Computed values

SevenNet-0 (machine-learned potential) predicts that Fe12NbTa3 in Im-3m has a modulus of rigidity (Hill average) of 23.81 GPa, an E_Hill of 67.70 GPa, a maximum phonon frequency at Γ (simulation cell) of 218.9 cm-1, an energy relative to the composition-weighted average of NbFe3 and TaFe3 in their Pm-3m forms of -0.184 meV atom⁻¹ and a ν_VRH of 0.422.
MACE-MPA-0 (machine-learned potential) gives Bi2N2OSTh4 in C222 a modulus of rigidity (Hill average) of 22.63 GPa, an E_Hill of 61.40 GPa, a maximum phonon frequency at Γ (simulation cell) of 452.4 cm-1, an energy relative to the composition-weighted average of Th2NBiO and Th2NBiS in their I-4m2 forms of -25.14 meV atom⁻¹, a ν_VRH of 0.357 and a longitudinal wave velocity of the polycrystalline aggregate of 3.153 km/s.
r²SCAN gives AgBHg2Se4 in I-4 a modulus of rigidity (Hill average) of 17.01 GPa, an E_Hill of 46.68 GPa, an elastic constant C11 of 78.11 GPa, an elastic constant C12 of 51.96 GPa, an elastic constant C13 of 52.49 GPa and an elastic constant C33 of 75.72 GPa.
PET-OMat-S (machine-learned potential) gives C4MoNb2W in P3m1 a modulus of rigidity (Hill average) of 166.6 GPa, an E_Hill of 423.9 GPa, an elastic constant C11 of 532.4 GPa, an elastic constant C12 of 190.9 GPa, an elastic constant C13 of 161.5 GPa and an elastic constant C33 of 719.6 GPa.
SevenNet-0 (machine-learned potential) predicts that Al4CuIrNi2 in Pmm2 (remark: doubtful: it relaxed to a cell whose proportions differ from the given one's by over 8%) has a modulus of rigidity (Hill average) of 26.99 GPa, an E_Hill of 76.52 GPa and a ν_VRH of 0.417.
PET-OMat-S (machine-learned potential) gives VNi2Ga in I4/mmm (remark: doubtful: it relaxed to a cell whose proportions differ from the given one's by over 8%) a modulus of rigidity (Hill average) of 34.89 GPa, an E_Hill of 98.33 GPa, an elastic constant C11 of 280.3 GPa, an elastic constant C12 of 81.42 GPa, an elastic constant C13 of 178.3 GPa and an elastic constant C33 of 184.9 GPa.
SevenNet-0+D3(BJ) (machine-learned potential) gives NbV3O10 in P1 a modulus of rigidity (Hill average) of 48.05 GPa, an E_Hill of 123.2 GPa, a maximum phonon frequency at Γ (simulation cell) of 903.0 cm-1, an energy relative to the composition-weighted average of Nb2O5 and V2O5 in their C2/c forms of 5.878 meV atom⁻¹, a ν_VRH of 0.282 and a longitudinal wave velocity of the polycrystalline aggregate of 5.994 km/s.
PET-OMAD-S (machine-learned potential) predicts that AsGaIn5NP4 in R3 has a modulus of rigidity (Hill average) of 32.43 GPa, an E_Hill of 84.43 GPa, an elastic constant C11 of 119.0 GPa, an elastic constant C12 of 54.05 GPa, an elastic constant C13 of 40.18 GPa and an elastic constant C33 of 131.6 GPa.
PET-OMat-S (machine-learned potential) predicts that CdGeK2SSe3 in Cm has a modulus of rigidity (Hill average) of 10.13 GPa, an E_Hill of 25.96 GPa, a maximum phonon frequency at Γ (simulation cell) of 338.9 cm-1, an energy relative to the composition-weighted average of K2CdGeSe4 and K2CdGeS4 in their I-42m forms of 2.582 meV atom⁻¹, a ν_VRH of 0.281 and a longitudinal wave velocity of the polycrystalline aggregate of 2.924 km/s.
PET-OMat-S (machine-learned potential) gives MoTa3W2 in P3m1 a modulus of rigidity (Hill average) of 65.21 GPa, an E_Hill of 178.9 GPa, an elastic constant C11 of 310.3 GPa, an elastic constant C12 of 188.4 GPa, an elastic constant C13 of 190.1 GPa and an elastic constant C33 of 333.5 GPa.
PET-OMat-S (machine-learned potential) gives Ge7Ti4Zn in I-4m2 a modulus of rigidity (Hill average) of 64.28 GPa, an E_Hill of 159.9 GPa, an elastic constant C11 of 179.4 GPa, an elastic constant C12 of 93.83 GPa, an elastic constant C13 of 61.50 GPa and an elastic constant C33 of 153.5 GPa.
MACE-MPA-0 (machine-learned potential) predicts that AgInSeTe in R3m has a modulus of rigidity (Hill average) of 9.23 GPa, an E_Hill of 25.75 GPa, an elastic constant C11 of 58.36 GPa, an elastic constant C12 of 39.89 GPa, an elastic constant C13 of 29.20 GPa and an elastic constant C33 of 54.20 GPa.